Simulation summary

## La2Ti2O7 (Cmc21), -3.6% uniaxial strain along [010]
WC results
electron effective mass: 1.37 m_e

## Al2PAs (P3m1), +1.5% uniaxial strain along [11-20]
DFT-LDA results
remark: without LO-TO splitting
highest zone-center phonon: 462 cm-1

## CoAu4 (No. 2)
DFT (PBEsol) results
density of states within about 0.4 eV of the Fermi level: 0.844 states/eV per atom
largest spin moment on one atom: 1.860 μB

## W4S3Se4Te (P3m1), at 1 GPa
HSE06@PBE results
theoretical band gap: 0.97 eV